{"formula": "cubic indium oxide", "case": "Hf–F defect pair (Hf_In–Fᵢ), charge +1, spin 1/2, on the In site with 6 O at a mean 2.19 Å, about C1 symmetry, nucleus: In with 6 O at 2.11 to 2.34 Å, 2.34 Å from the atom with the most spin", "xc": "r2SCAN on HSE06 geometries", "remark": "a lower, rearranged state exists; the isotropic part lacks core polarization", "Fermi contact hyperfine parameter a of ¹¹⁵In [MHz]": -40.2, "anisotropic ¹¹⁵In hyperfine interaction constant b (A∥ = a + 2b) [MHz]": -1.31}
{"formula": "zinc blende indium phosphide", "case": "N–H defect pair (N_P–Hᵢ), charge 0, spin 1/2, about C3v symmetry, nucleus: In with 1 H at 2.32 Å and 3 P at 2.55 Å, with the most spin", "xc": "r2SCAN on HSE06 geometries", "remark": "the isotropic part lacks core polarization; in a test radical the isotropic part was over 25% off the all-electron value", "Fermi contact hyperfine parameter a of ¹¹⁵In [MHz]": 2120, "anisotropic ¹¹⁵In hyperfine interaction constant b (A∥ = a + 2b) [MHz]": 135}